We ran LDA on gallium and phosphorus co-doped tetragonal-phase Hf0.5Zr0.5O2 (P42/nmc), at 9.38% and 9.38% of cation sites, respectively (stress-free, one quasi-random Hf13Zr13Ga3P3O64 cell) (remark: not checked against measurements; the tetragonal cell is distorted, and is tetragonal only on average) and found that its shortest edge of the pseudocubic cell is 4.999 Å, its middle edge of the pseudocubic cell is 5.004 Å and its longest edge of the pseudocubic cell is 5.120 Å.

We ran PBEsol on Sn-substituted Pbca HfO2 (antipolar orthorhombic), Sn/(all cations) = 6.25% (clamped to the polar phase's (111) plane at 0% biaxial strain, in its own lowest orientation, one quasi-random Hf30Sn2O64 cell) (remark: not checked against measurements) and found that its shortest edge of the pseudocubic cell is 5.001 Å, its middle edge of the pseudocubic cell is 5.048 Å and its longest edge of the pseudocubic cell is 5.224 Å.